DFT results

| compound | symmetry | functional | min. optical phonon freq. at Γ (imag. as negative) [cm^-1] |
|---|---|---|---|
| ordered TiGe$_{0.5}$Si$_{0.5}$ | P4/mmm | MACE-MPA-0 (machine-learned potential) | 104.9 |